In2S3 analogue of monolayer α-In2Se3, uniform polarization reversal at fixed lattice, starting with the fourfold metal below and sixfold above, s is the path length over all atoms by r²SCAN+rVV10 (remark: not checked against measurements) -> electrostatic potential step at s = 0.39 Å (vacuum above minus below) -1.60 V, electrostatic potential step at s = 0.83 Å (vacuum above minus below) -1.45 V, electrostatic potential step at s = 1.35 Å (vacuum above minus below) -1.14 V, electrostatic potential step at s = 1.73 Å (vacuum above minus below) -0.79 V, electrostatic potential step at s = 2.15 Å (vacuum above minus below) -0.38 V, electrostatic potential step at s = 2.63 Å (vacuum above minus below) 0.16 V